| formula | theory | Hirshfeld charge q_Mo in reactant 1 [e] | r_Si–Si (reacting bond, reactant 2) [Å] | second-reactant Si–Si Mayer bond order for the bond that reacts | net atomic charge of the reacting Si in reactant 2 by Hirshfeld partitioning [e] |
|---|---|---|---|---|---|
| gas-phase addition Mo((CH3)3CN)2Cl2 + Si2H6 → Mo(SiH3NC(CH3)3)((CH3)3CN)(SiH3)Cl2 | ωB97X-D3(BJ) | 0.70 | 2.33 | 0.95 | 0.2 |